NbNd₃O₇ (Pnma), T/K = 600 by r²SCAN → lattice component of thermal conductivity (κ_l) 1.7 W/mK, lattice contribution to thermal conductivity in the isotopically pure limit 1.7 W/mK, phonon thermal conductivity for a grain size of 100 nm 1.6 W/mK, thermal diffusivity due to phonons 0.63 mm²/s, heat capacity at constant volume (C_v) 2.68 MJ/(m³ K), anharmonic phonon linewidth as a percentage of phonon frequency (weighted by heat capacity) 7.6
double perovskite RuLa₂LiO₆, T/K = 300 by r²SCAN → κ_L along a 3.5 W/mK, κ_L along b 2.4 W/mK, c-axis lattice thermal conductivity 3.7 W/mK
MoYO₃ (Pnma), T/K = 300 by r²SCAN+U → lattice component of thermal conductivity (κ_l) 1.9 W/mK, lattice contribution to thermal conductivity in the isotopically pure limit 2.0 W/mK, phonon thermal conductivity for a grain size of 100 nm 1.8 W/mK, thermal diffusivity due to phonons 0.73 mm²/s, heat capacity at constant volume (C_v) 2.66 MJ/(m³ K), anharmonic phonon linewidth as a percentage of phonon frequency (weighted by heat capacity) 6.8
BiLi₆KO₆ (R3̄m), T/K = 600 by r²SCAN → lattice component of thermal conductivity (κ_l) 3.5 W/mK, lattice contribution to thermal conductivity in the isotopically pure limit 3.6 W/mK, phonon thermal conductivity for a grain size of 100 nm 3.0 W/mK, thermal diffusivity due to phonons 0.98 mm²/s, heat capacity at constant volume (C_v) 3.60 MJ/(m³ K), anharmonic phonon linewidth as a percentage of phonon frequency (weighted by heat capacity) 4.6
AlMnCoO₄ (P4₁22), T/K = 600 by r²SCAN+U → κ_L along a 7.6 W/mK, κ_L along b 7.6 W/mK, c-axis lattice thermal conductivity 6.7 W/mK
GdS₂ (P2₁/c), T/K = 600 by r²SCAN → κ_L along a 1.4 W/mK, κ_L along b 1.5 W/mK, c-axis lattice thermal conductivity 1.5 W/mK
AlRuFeV (F4̄3m), T/K = 300 by r²SCAN → lattice component of thermal conductivity (κ_l) 41 W/mK, lattice contribution to thermal conductivity in the isotopically pure limit 45 W/mK, phonon thermal conductivity for a grain size of 100 nm 22 W/mK, thermal diffusivity due to phonons 14 mm²/s, heat capacity at constant volume (C_v) 2.92 MJ/(m³ K), anharmonic phonon linewidth as a percentage of phonon frequency (weighted by heat capacity) 0.27
beta-CuNa₂P₂O₇, T/K = 300 by r²SCAN → lattice component of thermal conductivity (κ_l) 1.7 W/mK, lattice contribution to thermal conductivity in the isotopically pure limit 1.7 W/mK, phonon thermal conductivity for a grain size of 100 nm 1.5 W/mK, thermal diffusivity due to phonons 0.77 mm²/s, heat capacity at constant volume (C_v) 2.23 MJ/(m³ K), anharmonic phonon linewidth as a percentage of phonon frequency (weighted by heat capacity) 4.0
GaSiAsSe (P3m1), T/K = 300 by r²SCAN+rVV10 → lattice component of thermal conductivity (κ_l) 26 W/mK, lattice contribution to thermal conductivity in the isotopically pure limit 27 W/mK, phonon thermal conductivity for a grain size of 100 nm 11 W/mK, thermal diffusivity due to phonons 16 mm²/s, heat capacity at constant volume (C_v) 1.57 MJ/(m³ K), anharmonic phonon linewidth as a percentage of phonon frequency (weighted by heat capacity) 0.53
RbEuO2 (R-3m), at 600 K by r²SCAN → lattice component of thermal conductivity (κ_l) 3.1 W/mK, lattice contribution to thermal conductivity in the isotopically pure limit 3.1 W/mK, phonon thermal conductivity for a grain size of 100 nm 2.6 W/mK, thermal diffusivity due to phonons 1.4 mm²/s, heat capacity at constant volume (C_v) 2.24 MJ/(m³ K), anharmonic phonon linewidth as a percentage of phonon frequency (weighted by heat capacity) 4.7
FeLiP₂O₇ (P2₁), T/K = 600 by r²SCAN+U → lattice component of thermal conductivity (κ_l) 2.2 W/mK, lattice contribution to thermal conductivity in the isotopically pure limit 2.2 W/mK, phonon thermal conductivity for a grain size of 100 nm 1.8 W/mK, thermal diffusivity due to phonons 0.71 mm²/s, heat capacity at constant volume (C_v) 3.03 MJ/(m³ K), anharmonic phonon linewidth as a percentage of phonon frequency (weighted by heat capacity) 4.6
AgAuTeS3 (P21/m), at 300 K by r²SCAN → lattice component of thermal conductivity (κ_l) 2.0 W/mK, lattice contribution to thermal conductivity in the isotopically pure limit 2.0 W/mK, phonon thermal conductivity for a grain size of 100 nm 1.3 W/mK, thermal diffusivity due to phonons 1.2 mm²/s, heat capacity at constant volume (C_v) 1.64 MJ/(m³ K), anharmonic phonon linewidth as a percentage of phonon frequency (weighted by heat capacity) 3.4
GaP (P42/mnm), at 600 K by r²SCAN → lattice component of thermal conductivity (κ_l) 23 W/mK, lattice contribution to thermal conductivity in the isotopically pure limit 23 W/mK, phonon thermal conductivity for a grain size of 100 nm 9.0 W/mK, thermal diffusivity due to phonons 12 mm²/s, heat capacity at constant volume (C_v) 1.87 MJ/(m³ K), anharmonic phonon linewidth as a percentage of phonon frequency (weighted by heat capacity) 1.6
Ta₂O₅ (C2/m), T/K = 600 by r²SCAN → lattice component of thermal conductivity (κ_l) 5.5 W/mK, lattice contribution to thermal conductivity in the isotopically pure limit 5.5 W/mK, phonon thermal conductivity for a grain size of 100 nm 4.9 W/mK, thermal diffusivity due to phonons 2.0 mm²/s, heat capacity at constant volume (C_v) 2.75 MJ/(m³ K), anharmonic phonon linewidth as a percentage of phonon frequency (weighted by heat capacity) 6.6
Ba₇CrB₆O₁₈ (P1̄), T/K = 300 by r²SCAN+U → κ_L along a 1.1 W/mK, κ_L along b 1.1 W/mK, c-axis lattice thermal conductivity 1.2 W/mK
CaAlO(BO3) (Ccc2), at 600 K by r²SCAN → lattice component of thermal conductivity (κ_l) 2.2 W/mK, lattice contribution to thermal conductivity in the isotopically pure limit 2.2 W/mK, phonon thermal conductivity for a grain size of 100 nm 1.9 W/mK, thermal diffusivity due to phonons 0.79 mm²/s, heat capacity at constant volume (C_v) 2.73 MJ/(m³ K), anharmonic phonon linewidth as a percentage of phonon frequency (weighted by heat capacity) 4.6
MnZrSe4 (C2/m), at 600 K by r²SCAN+rVV10 (remark: metallic, and in good metals electrons carry most of the heat; the lattice part leaves out scattering by electrons, so may be too high) → lattice component of thermal conductivity (κ_l) 2.0 W/mK, lattice contribution to thermal conductivity in the isotopically pure limit 2.0 W/mK, phonon thermal conductivity for a grain size of 100 nm 1.6 W/mK, thermal diffusivity due to phonons 1.2 mm²/s, heat capacity at constant volume (C_v) 1.74 MJ/(m³ K), anharmonic phonon linewidth as a percentage of phonon frequency (weighted by heat capacity) 5.5
TaCoTe₂ (P3m1), T/K = 600 by r²SCAN+rVV10 → lattice component of thermal conductivity (κ_l) 6.9 W/mK, lattice contribution to thermal conductivity in the isotopically pure limit 6.9 W/mK, phonon thermal conductivity for a grain size of 100 nm 4.5 W/mK, thermal diffusivity due to phonons 4.0 mm²/s, heat capacity at constant volume (C_v) 1.73 MJ/(m³ K), anharmonic phonon linewidth as a percentage of phonon frequency (weighted by heat capacity) 1.6
TiGaSbO₆ (P4₂nm), T/K = 600 by r²SCAN → lattice component of thermal conductivity (κ_l) 6.4 W/mK, lattice contribution to thermal conductivity in the isotopically pure limit 6.4 W/mK, phonon thermal conductivity for a grain size of 100 nm 4.9 W/mK, thermal diffusivity due to phonons 1.8 mm²/s, heat capacity at constant volume (C_v) 3.55 MJ/(m³ K), anharmonic phonon linewidth as a percentage of phonon frequency (weighted by heat capacity) 4.0
Al₂CaO₄ (P2₁/m), T/K = 300 by r²SCAN → lattice component of thermal conductivity (κ_l) 17 W/mK, lattice contribution to thermal conductivity in the isotopically pure limit 17 W/mK, phonon thermal conductivity for a grain size of 100 nm 11 W/mK, thermal diffusivity due to phonons 6.0 mm²/s, heat capacity at constant volume (C_v) 2.76 MJ/(m³ K), anharmonic phonon linewidth as a percentage of phonon frequency (weighted by heat capacity) 1.1
double perovskite CrFeBi₂O₆, T/K = 300 by r²SCAN+U → lattice component of thermal conductivity (κ_l) 3.6 W/mK, lattice contribution to thermal conductivity in the isotopically pure limit 3.6 W/mK, phonon thermal conductivity for a grain size of 100 nm 2.4 W/mK, thermal diffusivity due to phonons 1.3 mm²/s, heat capacity at constant volume (C_v) 2.75 MJ/(m³ K), anharmonic phonon linewidth as a percentage of phonon frequency (weighted by heat capacity) 4.2
CuIn2PS2 (I-4m2), at 300 K by r²SCAN → lattice component of thermal conductivity (κ_l) 8.0 W/mK, lattice contribution to thermal conductivity in the isotopically pure limit 8.1 W/mK, phonon thermal conductivity for a grain size of 100 nm 3.6 W/mK, thermal diffusivity due to phonons 4.8 mm²/s, heat capacity at constant volume (C_v) 1.67 MJ/(m³ K), anharmonic phonon linewidth as a percentage of phonon frequency (weighted by heat capacity) 1.9
hexagonal Gd₂O₂S, T/K = 600 by r²SCAN → κ_L along a 7.3 W/mK, κ_L along b 7.3 W/mK, c-axis lattice thermal conductivity 5.2 W/mK
LaLi₃Te₃ (R3̄), T/K = 300 by r²SCAN+rVV10 → κ_L along a 2.5 W/mK, κ_L along b 2.5 W/mK, c-axis lattice thermal conductivity 3.1 W/mK
Cu6TaVS8 (P-4m2), at 600 K by r²SCAN → lattice component of thermal conductivity (κ_l) 2.5 W/mK, lattice contribution to thermal conductivity in the isotopically pure limit 2.5 W/mK, phonon thermal conductivity for a grain size of 100 nm 1.5 W/mK, thermal diffusivity due to phonons 1.2 mm²/s, heat capacity at constant volume (C_v) 2.00 MJ/(m³ K), anharmonic phonon linewidth as a percentage of phonon frequency (weighted by heat capacity) 5.5
Sr2PtSbO6 (C2/m), at 300 K by r²SCAN → κ_L along a 4.3 W/mK, κ_L along b 5.3 W/mK, c-axis lattice thermal conductivity 6.6 W/mK
AlNa₃F₆ (P2₁/c), T/K = 300 by r²SCAN → lattice component of thermal conductivity (κ_l) 1.5 W/mK, lattice contribution to thermal conductivity in the isotopically pure limit 1.5 W/mK, phonon thermal conductivity for a grain size of 100 nm 1.4 W/mK, thermal diffusivity due to phonons 0.51 mm²/s, heat capacity at constant volume (C_v) 3.00 MJ/(m³ K), anharmonic phonon linewidth as a percentage of phonon frequency (weighted by heat capacity) 7.3
Cr₂Se₃S (P3m1), T/K = 600 by r²SCAN+rVV10 → lattice component of thermal conductivity (κ_l) 13 W/mK, lattice contribution to thermal conductivity in the isotopically pure limit 13 W/mK, phonon thermal conductivity for a grain size of 100 nm 8.2 W/mK, thermal diffusivity due to phonons 6.3 mm²/s, heat capacity at constant volume (C_v) 2.08 MJ/(m³ K), anharmonic phonon linewidth as a percentage of phonon frequency (weighted by heat capacity) 1.4
CdCuAgSiSe₄ (I4̄), T/K = 300 by r²SCAN → κ_L along a 1.2 W/mK, κ_L along b 1.2 W/mK, c-axis lattice thermal conductivity 0.99 W/mK
GeO₂ (I4̄2d), T/K = 600 by r²SCAN → lattice component of thermal conductivity (κ_l) 3.9 W/mK, lattice contribution to thermal conductivity in the isotopically pure limit 4.0 W/mK, phonon thermal conductivity for a grain size of 100 nm 3.4 W/mK, thermal diffusivity due to phonons 1.7 mm²/s, heat capacity at constant volume (C_v) 2.30 MJ/(m³ K), anharmonic phonon linewidth as a percentage of phonon frequency (weighted by heat capacity) 4.3
Ga₃InO₆ (Cm), T/K = 300 by r²SCAN → κ_L along a 3.5 W/mK, κ_L along b 5.9 W/mK, c-axis lattice thermal conductivity 2.3 W/mK
FeSO4 (Pnma), at 600 K by r²SCAN+U → κ_L along a 1.7 W/mK, κ_L along b 1.4 W/mK, c-axis lattice thermal conductivity 1.4 W/mK